{"compound": "Mo3TaCN", "space_group": "Imm2", "method": "DFT-r2SCAN", "density of electronic states g(E) within roughly 0.2 eV on either side of the Fermi level [states/eV per atom]": 0.374}
{"compound": "SnFeMn2 (110)", "space_group": "F-43m", "system": "thickness t = 4.2 Å", "method": "DFT-HSE06", "density of electronic states g(E) within roughly 0.2 eV on either side of the Fermi level [states/eV per atom]": 0.292, "spin polarization near E_F [%]": -17.36, "maximum spin magnetic moment on a single atom [μ_B]": 4.340}
{"compound": "SnAg5Sc6 (001)", "space_group": "Immm", "system": "thickness t = 21.7 Å", "method": "DFT-HSE06", "density of electronic states g(E) within roughly 0.2 eV on either side of the Fermi level [states/eV per atom]": 0.619}
{"compound": "VNb2HfC4 (100)", "space_group": "I4/mmm", "system": "thickness t = 11.1 Å", "method": "DFT-PBEsol", "density of electronic states g(E) within roughly 0.2 eV on either side of the Fermi level [states/eV per atom]": 0.475}
{"compound": "Ni3PtCo3 (0001)", "space_group": "P6_3/m", "system": "thickness t = 10.2 Å", "method": "r2SCAN+rVV10", "density of electronic states g(E) within roughly 0.2 eV on either side of the Fermi level [states/eV per atom]": 0.983, "spin polarization near E_F [%]": -67.68, "maximum spin magnetic moment on a single atom [μ_B]": 2.117}
{"compound": "In3Ni (100)", "space_group": "P4_2/mnm", "system": "thickness t = 16.9 Å", "method": "vdW-DF-cx", "density of electronic states g(E) within roughly 0.2 eV on either side of the Fermi level [states/eV per atom]": 0.488}
{"compound": "LaYBi", "space_group": "P4/nmm", "method": "DFT-r2SCAN", "density of electronic states g(E) within roughly 0.2 eV on either side of the Fermi level [states/eV per atom]": 0.840}
{"compound": "Ga2PdPtCa (100)", "space_group": "P4/nmm", "system": "thickness t = 6.1 Å", "method": "DFT-r2SCAN", "remark": "doubtful", "density of electronic states g(E) within roughly 0.2 eV on either side of the Fermi level [states/eV per atom]": 0.378}